Crystal & Space group & Case & Functional & Remark & Result & measured \\
\hline
β-phase Ga$_2$O$_3$($\bar{2}$01) with an amorphous SiO$_2$ overlayer & - & Si atom (bonded to 4 O at 1.59 to 1.66 Å; 0.4 Å into the amorphous SiO2 from the interface) in a stack & PBEsol ΔSCF on HSE06 geometries & atoms' shifts narrowly missed their lab check; one small model of the interface; the frozen core made Si's shifts 12% too large in test molecules & ΔBE(Si 2p) vs. the amorphous SiO$_2$ interior mean -0.48 eV; initial-state component of the silicon 2p chemical shift from the mean peak position inside the amorphous SiO$_2$ -0.16 eV; final-state contribution to the Si 2p core-level shift relative to the mean line inside the amorphous SiO$_2$ -0.32 eV & - \\
Cu & Fm-3m & - & rev-vdW-DF2 & - & cohesive energy 3.60 eV/atom & cohesive energy = 81.2 kcal/mol, or 3.52 eV per atom (at 0 K) \\
cyclo[CH$_2$CH$_2$CH$_2$CH$_2$CH$_2$CH$_2$CH$_2$CH](ads) on IrAl(110), Al/Ir-terminated & - & - & rev-vdW-DF2 & this method missed its lab check & formation energy ΔE$_f$ with respect to gaseous CH$_4$ and H$_2$ 5.40 eV & - \\
gas-phase protolysis Al(CH3CH(CH3)O)(CH3)2 + HCOOH → Al(CH3CH(CH3)O)(HCOO)(CH3) + CH4 & - & - & PW6B95-D3(BJ)//ωB97X-D3(BJ) & the same calculation in ωB97M-V missed its lab check on activation energies & enthalpy of the singlet transition state relative to the separated reactants at 298 K -65.0 kJ mol⁻¹ & - \\
single In atom on freestanding h-BN monolayer with a 21.8° tilt grain boundary of pentagon-heptagon (5-7) pairs containing N-N bonds & - & where it lands from below & r2SCAN+rVV10 & this method missed its lab check & z − z$_{mid}$, with z$_{mid}$ the mid-plane of the sheet -2.88 Å & - \\
Sn adatom on a freestanding 2H-MoTe$_2$ monolayer & - & - & HSE06 & such sites, shapes and spins missed their lab check & Sn–Te bond length to the nearest neighbor (q = -1) 2.85 Å; Δz of Sn above the outermost atomic plane (q = -1) 2.68 Å; net Bader charge of Sn in the -1 charge state 0.06 e & - \\
amorphous In-Zn oxide (In:Zn = 1:5) & - & Zn atom (neighbours O at 1.93, 1.99, 2.00 and 2.04 Å; H at 1.82 Å; nearest metal Zn at 2.86 Å; 1.82 Å from the defect) at interstitial H (charge 0; as H on metal; nearest metals Zn at 1.7 Å, Zn at 1.8 Å, Zn at 2.1 Å, Zn at 3.0 Å and Zn at 3.1 Å) & LAK on r2SCAN geometries & a learned potential made the glass; the structure isn't a minimum in HSE06; this form is never the stable one in HSE06 & spin-up minus spin-down s-electron count in the atomic PAW sphere -0.010 electrons; p spin population ρ$_p$ inside the atom's PAW sphere -0.007 electrons; atomic d spin population ρ$_d$ within the PAW radius 0.078 electrons & - \\
C in place of N at the 180° domain wall on (21-30) in wurtzite AlN & - & an IDB* with a kink every 2½ cells, whose step moves those kinks, at -2% biaxial strain across the polar axis, charge -1, one defect per 81 Å² of wall & HSE06 on r2SCAN+rVV10 geometries & not checked against measurements & energy barrier for moving the defect-free domain wall over the same wall area 1.235 eV & - \\
Ti at the Σ5 (210)[001] symmetric tilt grain boundary in fcc Ir & - & substituting for Ir, 6.05 solute atoms per nm² & PBEsol + Landauer transport & the same calculation in r2SCAN missed its lab check on pure metals' clean boundaries; may not be converged & change in specific resistance relative to the clean grain boundary 0.658 fΩ m²; resistance-area product 1.11 fΩ m²; average reflection probability R 69.6 %; Landauer G/A 0.6289 ×10¹⁵ S/m² & - \\
bare TiN(100) & - & reaction Mo(NtBu)2(NMe2)2 → Mo(NtBu)2(NMe2)* + NMe2* (Mo(NtBu)2(NMe2)2 = bis(tert-butylimido)bis(dimethylamido)molybdenum) at a full inhibitor layer of ethanol (bound by EtOH → C2H5O* + ½ H2; 6.7 per nm²), less one molecule per cell,, 1.78 nm² cell, gas at 10 Pa & transition-state theory on optB88-vdW//r2SCAN+rVV10 & not checked against measurements; a product has no bond to the surface, and might desorb; with estimated vibrations & log10 of the reverse rate constant in s⁻¹ at 250 °C 4.5 & - \\
dissociative electron ionisation of an isolated PtOF$_2$ molecule giving neutral PtF$_2$, O⁺ and 2 outgoing electrons & - & - & CCSD(T)//ωB97X-D3(BJ) & not checked against measurements & thermochemical onset at 0 K 15.92 eV & - \\
a-In$_2$O$_3$ & - & O atom (bonded to 4 In; 3.96 Å from the defect) at an O vacancy (charge 0; the missing O was bonded to 4 In; nearest metals In at 2.0 Å, In at 2.0 Å, In at 2.4 Å, In at 2.7 Å and In at 4.0 Å) & r²SCAN & not checked against measurements; a learned potential made the glass; it may ionize in a larger cell; with the core hole its sign may differ & O 1s BE shift (initial state only) vs. mean O BE of the defect-free film 0.39 eV; ΔE$_B$(O 1s, initial state) with respect to the same site in the defect-free cell -0.17 eV & - \\
[Pd(NH$_3$)$_3$(OH)]⁺ cation in water & - & square planar, singlet & B3LYP-D4/C-PCM with 12 explicit outer waters & - & d$_{av}$(Pd–N$_{ammine}$) 2.059 Å; average Pd–O distance to the hydroxo ligands 2.037 Å; H-bond count with outer waters (solute as donor) 9; number of hydrogen bonds donated to the solute by outer-shell water molecules 2 & - \\
SiH$_4$* → SiH$_3$* + H* on Si-terminated tetragonal MoSi$_2$(112) with 16.9 preadsorbed Si atoms/nm² & - & 1.24 nm² cell & rev-vdW-DF2 & this method missed its lab check on clean surfaces' barriers; the layer has a lower arrangement that the search missed; the surface itself rearranges; counts from the reactant's rearranged layer; it binds differently on the clean surface & difference in gas-referenced transition-state energy between the covered and clean surfaces (covered − clean) -0.13 eV & - \\
Al7 N8 Sc1 & Cm, #8 & Sb-on-Sc substitution, an ordered alloy, in the growth that favours it most, with chemical potentials relative to the elements of 0 eV for Sb and -3.33 eV for Sc & r2SCAN with HSE06 band edges & the host itself is unstable; the chemical potentials are unsure; not checked against measurements & formation energy at the VBM for charge state +2 -3.08 eV; formation energy at the VBM for charge state +1 0.34 eV; formation energy at the VBM for charge state 0 3.90 eV; formation energy at the VBM for charge state -1 8.77 eV; formation energy at the VBM for charge state -2 13.93 eV; formation energy at the VBM for charge state -3 19.66 eV & - \\
gaseous Ru(dmae)2 & - & name: bis(2-dimethylaminoethoxo)ruthenium & ωB97M-V//ωB97X-D3(BJ) & a ground state's spin is unsure & energy of the optimised cation relative to the vertically ionised molecule -0.29 eV & - \\